CaLa₂BiN [P4/mmm]
functional: r²SCAN+rVV10
bismuth 6p occupation number per atom: 3.8
occupied Bi 6p band centre relative to E_F: -3.12 eV
nitrogen 2p occupation number per atom: 4.1
occupied N 2p band centre relative to E_F: -3.41 eV

DyPdGa₂ [Cmcm]
functional: r²SCAN
gallium 4p occupation number per atom: 2.2
occupied Ga 4p band centre relative to E_F: -2.87 eV

Sc₃Mg₂Pt₃ [P6₃/mcm]
functional: r²SCAN
scandium 3d occupation number per atom: 1.8
occupied Sc 3d band centre relative to E_F: -2.38 eV
platinum 5d occupation number per atom: 9.2
occupied Pt 5d band centre relative to E_F: -3.69 eV

Ca₂Au₃In₄Ge₂ [Cmmm]
functional: r²SCAN
germanium 4s occupation number per atom: 1.5
occupied Ge 4s band centre relative to E_F: -8.70 eV
germanium 4p occupation number per atom: 3.3
occupied Ge 4p band centre relative to E_F: -3.00 eV

RbHgGeSe₃ [C2/m]
functional: r²SCAN+rVV10
germanium 4p occupation number per atom: 2.4
selenium 4p occupation number per atom: 4.7
occupied Se 4p band centre relative to the VBM: -2.15 eV

C19H16N2OS [P1]
functional: r²SCAN+rVV10
nitrogen 2p occupation number per atom: 3.5
occupied N 2p band centre relative to the VBM: -4.87 eV
sulfur 3p occupation number per atom: 4.4
occupied S 3p band centre relative to the VBM: -1.24 eV

C₁₀H₁₁NO₄S [P1̄]
functional: r²SCAN+rVV10
nitrogen 2p occupation number per atom: 1.9
occupied N 2p band centre relative to the VBM: -8.15 eV
sulfur 3p occupation number per atom: 4.0
occupied S 3p band centre relative to the VBM: -1.98 eV

ordered Ba₀.₂Sr₀.₈ [R3̄m]
functional: r²SCAN
barium 5p occupation number per atom: 6.0
occupied Ba 5p band centre relative to E_F: -14.61 eV